rhombohedral BiInNi2O6 (R3) (at 300 kelvin) was studied in r²SCAN+U, where its lattice thermal conductivity (a) equals 12 W/(m K), its lattice thermal conductivity (b) equals 12 W/(m K) and its lattice thermal conductivity (c) equals 12 W/(m K).

Within r²SCAN+rVV10, tetragonal ordered HgSn0.5Si0.5As2 (I-4) (at 300 kelvin) is found to have a lattice thermal conductivity (a) of 0.94 W/(m K), a lattice thermal conductivity (b) of 0.94 W/(m K) and a lattice thermal conductivity (c) of 0.77 W/(m K).

Sr3Fe3TaSi2O14 (P321) (at 300 K) was studied in r²SCAN+U, where its lattice thermal conductivity equals 1.3 W/(m K), its isotopically pure lattice thermal conductivity equals 1.3 W/(m K), its lattice thermal conductivity in 100 nm grains equals 1.2 W/(m K), its lattice thermal diffusivity equals 0.56 mm²/s, its isochoric heat capacity equals 2.28 MJ/(m³ K) and its heat capacity weighted anharmonic linewidth percent of frequency equals 4.2.

Within r²SCAN+U, orthorhombic BaCoO6Se2 (Pnma) (at 300 kelvin) is found to have a lattice thermal conductivity (a) of 1.4 W/(m K), a lattice thermal conductivity (b) of 2.3 W/(m K) and a lattice thermal conductivity (c) of 1.4 W/(m K).

LaBiS3 (P21/m) (at 300 K) was studied in r²SCAN+rVV10, where its lattice thermal conductivity (a) equals 1.4 W/(m K), its lattice thermal conductivity (b) equals 2.7 W/(m K) and its lattice thermal conductivity (c) equals 1.9 W/(m K).

Within r²SCAN, YSc(BO3)2 (R-3) (at 600 K) is found to have a lattice thermal conductivity (a) of 4.8 W/(m K), a lattice thermal conductivity (b) of 4.8 W/(m K) and a lattice thermal conductivity (c) of 3.8 W/(m K).

Within r²SCAN+rVV10, rhombohedral AlGeTe (R-3m) (at 300 kelvin) is found to have a lattice thermal conductivity (a) of 28 W/(m K), a lattice thermal conductivity (b) of 28 W/(m K) and a lattice thermal conductivity (c) of 2.0 W/(m K).

tetragonal Cs2F7Mn2Rb (I4/mmm) (at 300 kelvin) was studied in r²SCAN+U, where its lattice thermal conductivity equals 1.6 W/(m K), its isotopically pure lattice thermal conductivity equals 1.6 W/(m K), its lattice thermal conductivity in 100 nm grains equals 1.3 W/(m K), its lattice thermal diffusivity equals 0.74 mm²/s, its isochoric heat capacity equals 2.15 MJ/(m³ K) and its heat capacity weighted anharmonic linewidth percent of frequency equals 5.7.

Within r²SCAN, Ca3BN3 (P4/mmm) (at 600 K) is found to have a lattice thermal conductivity (a) of 5.9 W/(m K), a lattice thermal conductivity (b) of 5.9 W/(m K) and a lattice thermal conductivity (c) of 2.4 W/(m K).

monoclinic BaBiF7Mg (P21/c) (at 300 kelvin) was studied in r²SCAN, where its lattice thermal conductivity (a) equals 0.84 W/(m K), its lattice thermal conductivity (b) equals 0.95 W/(m K) and its lattice thermal conductivity (c) equals 0.86 W/(m K).

Within r²SCAN+rVV10, trigonal AsBiCaMg2 (P3m1) (at 600 kelvin) is found to have a lattice thermal conductivity of 1.7 W/(m K), an isotopically pure lattice thermal conductivity of 1.7 W/(m K), a lattice thermal conductivity in 100 nm grains of 1.3 W/(m K), a lattice thermal diffusivity of 1.1 mm²/s, an isochoric heat capacity of 1.55 MJ/(m³ K) and a heat capacity weighted anharmonic linewidth percent of frequency of 3.8.

Within r²SCAN+rVV10, cubic Ca4P2Te (Fd-3m) (at 300 kelvin) is found to have a lattice thermal conductivity of 3.4 W/(m K), an isotopically pure lattice thermal conductivity of 3.5 W/(m K), a lattice thermal conductivity in 100 nm grains of 2.4 W/(m K), a lattice thermal diffusivity of 2.9 mm²/s, an isochoric heat capacity of 1.17 MJ/(m³ K) and a heat capacity weighted anharmonic linewidth percent of frequency of 1.6.